{"compound": "Cd1 Cu1 O2", "space_group": "P4/nmm, tetragonal", "method": "rev-vdW-DF2", "formation energy from the elements [eV/atom]": -0.6}
{"compound": "Ge2BiSb3Te8", "space_group": "Cm", "method": "revTPSS", "remark": "doubtful: it includes the strain energy of another functional's geometry", "formation energy from the elements [eV/atom]": -0.1}